{"compound": "LiYS2", "space_group": "Pmmn, #59", "method": "r2SCAN+rVV10", "average volume per atom [Å³ per atom]": 20.4}
{"compound": "Ba7Sr6Hg(O2)14", "space_group": "P-1, #2", "method": "DFT (r2SCAN)", "average volume per atom [Å³ per atom]": 15.8}
{"compound": "Pd19Tl5", "space_group": "Pmmm", "method": "DFT (r2SCAN)", "average volume per atom [Å³ per atom]": 16.3}
{"compound": "In2TeS2", "space_group": "R-3m, #166", "method": "DFT (r2SCAN)", "average volume per atom [Å³ per atom]": 26.1}
{"compound": "Ca7Pb2Ge7F48", "space_group": "P1", "method": "DFT (r2SCAN)", "average volume per atom [Å³ per atom]": 14.6}
{"compound": "NiAl2TiO6", "space_group": "R3, #146", "method": "r2SCAN+U", "average volume per atom [Å³ per atom]": 9.3}
{"compound": "Ag31Au(SO4)8Te8", "space_group": "R3, #146", "method": "HSEsol", "average volume per atom [Å³ per atom]": 16.4}
{"compound": "Fe7Au2Al", "space_group": "Pmma, #51", "method": "DFT (r2SCAN)", "average volume per atom [Å³ per atom]": 13.2}
{"compound": "Rb2ZnTe2", "space_group": "P42/mcm", "method": "r2SCAN+rVV10", "average volume per atom [Å³ per atom]": 37.7}
{"compound": "In2W2Mo3O10", "space_group": "P-1, #2", "method": "DFT (r2SCAN)", "average volume per atom [Å³ per atom]": 14.6}
{"compound": "LaInSe2", "space_group": "R-3m", "method": "DFT (r2SCAN)", "average volume per atom [Å³ per atom]": 31.9}
{"compound": "MgHgIn4Se8", "space_group": "P-4, #81", "method": "r2SCAN+rVV10", "average volume per atom [Å³ per atom]": 28.4}
{"compound": "Zr3In2N2", "space_group": "P6_3/mmc, #194", "method": "DFT (r2SCAN)", "average volume per atom [Å³ per atom]": 16.6}
{"compound": "Sc2WAl3", "space_group": "P4/mmm, #123", "method": "DFT (r2SCAN)", "average volume per atom [Å³ per atom]": 17.7}
{"compound": "PbLu15W7ReO48", "space_group": "P1", "method": "r2SCANh", "average volume per atom [Å³ per atom]": 12.0}
{"compound": "niobium oxide tribromide", "space_group": "P-42_1m, #113", "method": "r2SCAN+rVV10", "average volume per atom [Å³ per atom]": 26.0}